{"compound": "LaIn2BiSe4", "space_group": "P2/m", "system": "+2.4% biaxial strain in the (010) plane", "method": "GGA-PBEsol", "R at 589 nm [%]": 48.23, "index of refraction n for 193 nm light": 0.842, "extinction coefficient k at 193 nm": 1.790}
{"compound": "Mn₂ScB₆", "space_group": "Immm", "method": "r²SCAN", "R at 589 nm [%]": 54.04, "index of refraction n for 589 nm light": 2.865, "extinction coefficient k at 589 nm": 3.162, "index of refraction n for 193 nm light": 1.963, "extinction coefficient k at 193 nm": 1.980}